MACE-MPA-0 (machine-learned potential) run on Zr3Ir2RhAl3 (space group P-62m) finished: volume = 17.4 Å³/atom